First-principles data

Formula  Space group  Functional  Remark  Result
tetragonal Cu1 Ni1 Si2 Sr1  I-4m2, tetragonal  r2SCAN  metallic, and in good metals electrons carry most of the heat  bulk over shear modulus 1.69; longitudinal sound speed 5.65 km/s; transverse sound speed 3.25 km/s; mean sound speed 3.61 km/s; Debye temperature 419 K; minimum lattice thermal conductivity 1.0 W/(m K)
orthorhombic Ga3 Mg1 Y1  Cmcm, orthorhombic  r2SCAN  -  absorption of a small sphere in water (400 to 700 nm) 12 μm²/μm³; absorption of a small sphere in water (700 to 1350 nm) 7.0 μm²/μm³